{"formula": "Sn₄S₅Se₃", "sg": "#8", "case": "-1.5% biaxial strain in the (100) plane", "xc": "DFT (LDA)", "ΔE vs. the undeformed cell [meV per atom]": 2.602, "mean biaxial stress (tension positive) [GPa]": -1.228}
{"formula": "selenium disulfide", "sg": "#5", "case": "-1% biaxial strain in the (010) plane", "xc": "GW (G0W0 from PBE)", "calculated bandgap [eV]": 2.11}
{"formula": "Ca3Zn2O5", "sg": "R-3m", "xc": "DFT (PBEsol)", "ρ_calc [g cm⁻³]": 4.652, "average nearest-neighbor distance [Å]": 2.254, "unit-cell parameter a [Å]": 3.254, "lattice parameter c [Å]": 38.64, "average Ca-site bond length (6 nearest neighbors) [Å]": 2.330}
{"formula": "TaBiSe₄", "sg": "#10", "xc": "DFT (LDA)", "density of electronic states g(E) within roughly 0.2 eV on either side of the Fermi level [states/eV per atom]": 0.168}
{"formula": "CoAsP", "sg": "#4", "case": "-3.6% biaxial strain in the (001) plane", "xc": "DFT (PBE)", "ΔE vs. the undeformed cell [meV per atom]": 43.43}
{"formula": "Ni₄GeSi₃", "sg": "#6", "case": "-2.4% biaxial strain in the (001) plane", "xc": "DFT (PBEsol)", "cell volume per atom [Å³/atom]": 11.9}
{"formula": "zirconium silicate", "sg": "#216", "xc": "DFT (LDA)", "electron effective mass m* [mₑ]": 0.55}
{"formula": "Tl₃ClBr₂", "sg": "#187", "xc": "PET-MAD-S 1.6 (machine-learned potential)", "softest optical mode frequency at q = 0 (negative if unstable) [cm^-1]": 25.04}
{"formula": "Al₄PSb₃", "sg": "#25", "xc": "DFT (PBEsol)", "remark": "without LO-TO splitting", "highest phonon wavenumber at q = 0 (without LO–TO splitting) [cm^-1]": 393}
{"formula": "tetragonal zirconium dioxide", "xc": "DFT (PBEsol)", "calculated bandgap [eV]": 4.01, "experiment": "band gap = 5.8 eV (tetragonal)"}
{"formula": "barium iron niobate", "sg": "#123", "case": "+0.75% biaxial strain in the (001) plane", "xc": "DFT (PBEsol)", "density of electronic states g(E) within roughly 0.2 eV on either side of the Fermi level [states/eV per atom]": 0.262, "spin polarisation in the vicinity of the Fermi level [%]": -41.77, "max. atomic spin moment ms [μB]": 3.396, "ΔE vs. the undeformed cell [meV per atom]": 1.120, "mean biaxial stress (tension positive) [GPa]": 2.001}
{"formula": "Al₂CuTa", "sg": "#119", "xc": "MACE-MPA-0 (machine-learned potential)", "formation energy [eV atom⁻¹]": -0.15}
{"formula": "Zn₂HgCdS₄", "sg": "#156", "case": "-3% biaxial strain in the (0001) plane", "xc": "DFT (PBE)", "softest optical mode frequency at q = 0 (negative if unstable) [cm^-1]": 25.46}
{"formula": "KLaO2", "sg": "R-3m", "case": "+3.6% biaxial strain in the (10-10) plane, other dimensions held", "xc": "DFT (PBE)", "remark": "doubtful", "directionally averaged hole effective mass (harmonic mean) [mₑ]": 1.504}
{"formula": "Al₂GaP₃", "sg": "#156", "xc": "DFT (PBEsol)", "bulk modulus K [GPa]": 86}
{"formula": "Nb₃Ta₂N₅", "sg": "#166", "xc": "PET-MAD-S 1.6 (machine-learned potential)", "elastic tensor component C44 [GPa]": 155.7, "νH": 0.345, "longitudinal sound speed in the polycrystalline material [km s⁻¹]": 5.685, "aggregate shear-wave velocity VS [km s⁻¹]": 2.769, "Debye temperature from elastic constants [K]": 418.9}